| Formula | Symmetry | Theory | Result | lab value |
|---|---|---|---|---|
| LaBi4Fe5O15 | P1 | r2SCAN+U | density ρ 7.98 g/cm^3; E_hull (compound itself excluded from the hull) 9 meV/atom | Bi0.8La0.2FeO3 (alloy): density 8.06 g/cm³ (ceramic, X-ray density, nominal composition, minor impurity phases present, X-ray diffraction) |
| orthorhombic MnCo5Ga6 | Immm, no. 71 | r2SCAN | density ρ 8.82 g/cm^3; E_hull (compound itself excluded from the hull) 42 meV/atom; cohesive energy (E_coh) 3.83 eV per atom; density of states at the Fermi level 0.31 per eV per atom | - |
| β-ZrSi | - | r2SCAN | density ρ 5.62 g/cm^3; E_hull (compound itself excluded from the hull) -103 meV/atom; cohesive energy (E_coh) 6.15 eV per atom; density of states at the Fermi level 0.24 per eV per atom | ZrSi (B27, Pnma): density 5.69 g/cm³ (calculated from X-ray cell) |
| monoclinic TiSn9O20 | C2/m, no. 12 | HSE06 | density ρ 6.71 g/cm^3; E_hull (compound itself excluded from the hull) 13 meV/atom | - |
| orthorhombic K2WSe4 | Pnma, no. 62 | r2SCAN+rVV10 | density ρ 4.45 g/cm^3; E_hull (compound itself excluded from the hull) -48 meV/atom; cohesive energy (E_coh) 3.95 eV per atom | - |
| ilmenite-type LiAsO3 | - | r2SCAN | density ρ 4.54 g/cm^3; E_hull (compound itself excluded from the hull) -39 meV/atom; cohesive energy (E_coh) 4.31 eV per atom | LiAsO3 (C2/c): density 3.66 g/cm³ (single crystal, pycnometry) |
| A-site-ordered perovskite YCu3Cr4O12 | - | r2SCAN+U | density ρ 5.90 g/cm^3; E_hull (compound itself excluded from the hull) 7 meV/atom; density of states at the Fermi level 0.15 per eV per atom | - |
| Hf3PN | Cmcm | r2SCAN | density ρ 12.56 g/cm^3; E_hull (compound itself excluded from the hull) -33 meV/atom; cohesive energy (E_coh) 6.92 eV per atom; density of states at the Fermi level 0.26 per eV per atom | - |
| rhombohedral CaCdO2 | R-3m, no. 166 | r2SCAN | density ρ 5.74 g/cm^3; E_hull (compound itself excluded from the hull) 1 meV/atom | - |
| monoclinic K5Bi2Sb2 | C2/m, no. 12 | r2SCAN | density ρ 3.83 g/cm^3; E_hull (compound itself excluded from the hull) 3 meV/atom; cohesive energy (E_coh) 2.08 eV per atom; density of states at the Fermi level 0.22 per eV per atom | - |
| rhombohedral LiVF3 | R3c, no. 161 | r2SCAN | density ρ 3.53 g/cm^3; E_hull (compound itself excluded from the hull) 24 meV/atom; cohesive energy (E_coh) 4.84 eV per atom | - |
| orthorhombic Pu2Ir2Zn | Immm, no. 71 | r2SCAN | density ρ 15.51 g/cm^3; E_hull (compound itself excluded from the hull) 3 meV/atom; cohesive energy (E_coh) 5.08 eV per atom; density of states at the Fermi level 1.29 per eV per atom | - |
| hexagonal HfCoSn | P-62m, no. 189 | r2SCAN | density ρ 11.44 g/cm^3; E_hull (compound itself excluded from the hull) 13 meV/atom; cohesive energy (E_coh) 5.16 eV per atom; density of states at the Fermi level 0.21 per eV per atom | - |
| D1a MoNi4 | - | r2SCAN | density ρ 9.72 g/cm^3; E_hull (compound itself excluded from the hull) 6 meV/atom; cohesive energy (E_coh) 4.87 eV per atom; density of states at the Fermi level 1.06 per eV per atom | - |
| orthorhombic HfTi2C3 | Immm, no. 71 | r2SCAN | density ρ 7.82 g/cm^3; E_hull (compound itself excluded from the hull) 51 meV/atom; cohesive energy (E_coh) 7.40 eV per atom; density of states at the Fermi level 0.13 per eV per atom | - |
| alpha-AuSe | - | optB86b-vdW | density ρ 9.71 g/cm^3; E_hull (compound itself excluded from the hull) -21 meV/atom; density of states at the Fermi level 0.14 per eV per atom | - |
| orthorhombic GeS | Pnma, no. 62 | r2SCAN+D3 | density ρ 4.03 g/cm^3; E_hull (compound itself excluded from the hull) 14 meV/atom | density 4.2 g/cm³ (orthorhombic, B16 type) |
| cubic Ca3Ni4Sn4 | I-43m, no. 217 | r2SCAN | density ρ 5.99 g/cm^3; E_hull (compound itself excluded from the hull) 16 meV/atom; cohesive energy (E_coh) 3.90 eV per atom; density of states at the Fermi level 0.61 per eV per atom | - |
| cubic ordered Mg0.75Cd0.25Se | P-43m, no. 215 | r2SCAN | density ρ 3.87 g/cm^3; E_hull (compound itself excluded from the hull) 5 meV/atom; cohesive energy (E_coh) 3.33 eV per atom | - |
| orthorhombic MgGa2SiN4 | Pmn21, no. 31 | r2SCAN+rVV10 | density ρ 4.71 g/cm^3; E_hull (compound itself excluded from the hull) 6 meV/atom; cohesive energy (E_coh) 5.03 eV per atom | - |
| monoclinic Ag2P3 | C2/m, no. 12 | r2SCAN | density ρ 5.24 g/cm^3; E_hull (compound itself excluded from the hull) 14 meV/atom; cohesive energy (E_coh) 3.21 eV per atom | Ag2P3 (phase not stated): density 4.63 g/cm³ (293 K) |
| orthorhombic Hf3Cu4Si4 | Immm, no. 71 | r2SCAN | density ρ 9.38 g/cm^3; E_hull (compound itself excluded from the hull) 2 meV/atom; cohesive energy (E_coh) 5.38 eV per atom; density of states at the Fermi level 0.40 per eV per atom | - |
| tetragonal LuCuAs2 | P4/nmm, no. 129 | r2SCAN | density ρ 8.99 g/cm^3; E_hull (compound itself excluded from the hull) 2 meV/atom; cohesive energy (E_coh) 4.32 eV per atom; density of states at the Fermi level 0.20 per eV per atom | - |
| cubic Nb6PdGa | Pm-3, no. 200 | r2SCAN | density ρ 8.82 g/cm^3; E_hull (compound itself excluded from the hull) 43 meV/atom; cohesive energy (E_coh) 5.87 eV per atom; density of states at the Fermi level 1.20 per eV per atom | - |